First-principles data

Formula, Symmetry, System, Functional, Remark, Result
CdTiGa2, P4/mmm, -, PET-MAD-S 1.6 (machine-learned potential), -, shear modulus (Hill average) 39.13 GPa; Young's modulus (Hill average) 102.7 GPa; elastic constant C11 141.9 GPa; elastic constant C12 64.08 GPa; elastic constant C13 69.06 GPa; elastic constant C33 134.6 GPa
tin bismuth selenide SnBiSe3, No. 148, -, DFT-LDA, -, volume 27 Å³/atom
manganese aluminum silicide Mn3Al2Si, No. 65, -, HSE, doubtful, formation energy -0.1 eV/atom
molybdenum iron cobalt germanide MoFeCoGe, No. 216, -, r²SCAN, -, density 9.389 g/cm³; mean distance to the nearest neighbour 2.534 Å; lattice constant a 5.853 Å; mean distance from the Mo site to its 8 nearest neighbours 2.534 Å
Al4As4InSb, No. 119, ε_biax = +1.6% in the (001) plane, r²SCAN, -, calculated band gap 1.3 eV
GaSe2Te2TlZn, No. 5, lattice fixed to that of ZnInGaSe2Te2, HSE, -, calculated band gap 0.9 eV
trigonal Se, No. 152, -, r2SCAN+D3(BJ), -, electron effective mass 0.22 m_e
intermetallic Co2PtPd, No. 47, lattice fixed to that of Co2PtCu, HSE, -, density of states within about 0.2 eV of the Fermi level 0.443 states/eV per atom; spin polarisation near the Fermi level -45.18 %; largest spin moment on one atom 2.249 μB
nickel aluminum phosphide Ni12AlP3, No. 123, -, MS-PBEl, -, density of states within about 0.4 eV of the Fermi level 0.765 states/eV per atom
scandium manganese sulfide ScMnS3, No. 62, -, r²SCAN, -, density of states within about 0.4 eV of the Fermi level 0.192 states/eV per atom; spin polarisation near the Fermi level 98.60 %; largest spin moment on one atom 3.816 μB
C2H5N3S3, No. 9, -, G0W0+BSE, -, binding energy of the lowest direct exciton 1.448 eV
niobium molybdenum oxide NbMo2O6, No. 136, "ε_biax = +3% in the (100) plane, all other strains zero", r²SCAN, -, "density of states within about 0.4 eV of the Fermi level 0.345 states/eV per atom; energy relative to the unstrained cell 31.53 meV/atom; mean in-plane stress, positive in tension 14.24 GPa"